First-principles data

Within harmonic transition-state theory on rev-vdW-DF2, the elementary step *C6H6 → *cyclo[CCHCHCHCHCH] + *H on the Ru(10-11) facet (remark: this method missed its lab check on barriers) is found to have a log10 of the forward rate constant in s⁻¹ (200 °C) of 8.3, a log10 of the forward rate constant in s⁻¹ (300 °C) of 9.2, a log10 of the forward rate constant in s⁻¹ (400 °C) of 9.8, a log10 of the backward rate constant in s⁻¹ (300 °C, per site at unit coverages) of 7.6 and a log10 of the reaction probability per collision from the gas (300 °C) of 0.0.
the reaction Mo(CH2CHCH2)(Cp)* → Mo(Cp)* + CH2CHCH2* on Mo(111) was studied in harmonic transition-state theory on optB88-vdW//rev-vdW-DF2 (remark: the same calculation in rev-vdW-DF2 missed its lab check on barriers; the barrier may be too low, as DFT didn't follow the whole path), where its log10 of the forward rate constant in s⁻¹ (200 °C) equals 10.0, its log10 of the forward rate constant in s⁻¹ (300 °C) equals 10.5, its log10 of the forward rate constant in s⁻¹ (400 °C) equals 10.9 and its log10 of the backward rate constant in s⁻¹ (300 °C, per site at unit coverages) equals 4.4.